First-principles data

sodium hafnium oxide (Na$_2$Hf$_2$O$_5$) in P4/mmm / DFT (PBE) / a-axis lattice constant 3.996 Å / c lattice constant 8.126 Å / density 6.179 g/cm³ / mean nearest-neighbour (NN) spacing 2.174 Å
Ga2Te3 in Cc / HSE06@PBE / calculated direct gap E$_g$,dir 1.174 eV